Q: What does PBEsol ΔSCF on r2SCAN+rVV10 geometries give for an O atom (bonded to 3 Ru of the surface) of adsorbed atomic O on Ru(0001), with a quarter layer of O in hcp hollows (2×2) (coverage 0.99 per nm²) (remark: not checked against measurements; a bond of the surface opens)?
A: The core-level O 1s binding-energy shift (relative to O bonded to 2 H in gaseous H2O, after adding the adsorbate-free surface's work function) is -4.20 eV.

Task: estimate the HSE06 ΔSCF on r2SCAN geometries result for a Si atom occupying a Ga lattice site (Si_Ga) in beta-Ga2O3 (C2/m) (charge +1, on the Ga site with 4 O at 1.84 to 1.87 Å, atom: O with 1 Si at 1.65 Å and 2 Ga at 1.89 to 2.07 Å, 1.7 Å from the defect) (remark: such values missed their lab check).
Answer: core-level O 1s binding-energy shift (relative to the same site in the perfect crystal) 1.15 eV and core-level O 1s binding-energy shift (relative to the mean over O's sites in the perfect crystal) 1.28 eV

Q: What does LAK ΔSCF on r2SCAN geometries give for an O atom (neighbours In at 2.11 Å (which has 5 O), In at 2.15 Å (6 O), In at 2.31 Å (6 O)) in amorphous In-Ga-Zn oxide (In:Ga:Zn = 5:1:3) (defect-free, quenched sample 1) (remark: not checked against measurements; a learned potential made the glass)?
A: The core-level O 1s binding-energy shift (relative to its element's mean in the defect-free film) is -0.53 eV.

Task: estimate the HSE06 ΔSCF on r2SCAN geometries result for an O atom (neighbours Zn at 1.98 Å (which has 3 O), Zn at 1.98 Å (4 O), Zn at 2.00 Å (4 O), In at 2.13 Å (6 O); 3.24 Å from the defect) at interstitial H (charge -1; as H on metal; nearest metals Zn at 1.6 Å, Zn at 1.7 Å, Zn at 2.6 Å, Zn at 2.6 Å and Zn at 2.8 Å) in amorphous In-Zn-O with In:Zn = 1:3 (remark: not checked against measurements; a learned potential made the glass; usually not the lowest form at this charge; includes a lasting rearrangement of the glass; without the cell's charged background, about 0.2 eV higher per unit of positive charge).
Answer: core-level O 1s binding-energy shift (relative to its element's mean in the defect-free film) 0.59 eV

Task: estimate the PBEsol ΔSCF on r2SCAN geometries result for Sb on La's site in hexagonal La2O3 (P-3m1) (charge -2, on the O site with 4 La at 2.37 to 2.45 Å, atom: O with 1 Sb at 2.17 Å, 5 La at 2.54 to 3.00 Å and 1 O at 2.78 Å, 2.2 Å from the defect) (remark: such values missed their lab check).
Answer: core-level O 1s binding-energy shift (relative to the same site in the perfect crystal) 0.64 eV and core-level O 1s binding-energy shift (relative to the mean over O's sites in the perfect crystal) 0.38 eV

Q: What does HSE06 ΔSCF on r2SCAN geometries give for the H-B pair (H_i–B_Mg) in rocksalt MgO (charge 0, atom: O with 5 Mg at 1.95 to 2.07 Å, 2.1 Å from the defect) (remark: such values missed their lab check)?
A: The core-level O 1s binding-energy shift (relative to the perfect crystal) is -0.92 eV.

Q: What does HSE06 ΔSCF on r2SCAN geometries give for Zr on Hf's site next to interstitial H in monoclinic HfO2 (P21/c) (charge +1, atom: O with 1 H at 0.98 Å, 2 Hf at 2.18 to 2.19 Å and 1 Zr at 2.30 Å, 1.0 Å from the defect) (remark: such values missed their lab check)?
A: The core-level O 1s binding-energy shift (relative to the same site in the perfect crystal) is 2.55 eV and the core-level O 1s binding-energy shift (relative to the mean over O's sites in the perfect crystal) is 2.29 eV.

Q: What does r2SCAN ΔSCF give for an O atom (of a hydroxyl; neighbours Ga at 1.85 Å (which has 4 O), In at 2.18 Å (5 O); H at 0.992 Å; 0.99 Å from the defect) at interstitial H (charge -1; as a hydroxyl; nearest metals Ga at 2.5 Å, In at 2.6 Å, Zn at 2.8 Å, In at 3.0 Å and In at 3.1 Å) in low-density amorphous structure of InGaZnO4 at 5.24 grams per cubic centimetre (remark: a learned potential made the glass; metals trap two of the electrons, and in HSE06 such forms are almost never as stable as charge +1; without the cell's charged background, about 0.2 eV higher per unit of positive charge)?
A: The core-level O 1s binding-energy shift (relative to its element's mean in the defect-free film) is 0.84 eV.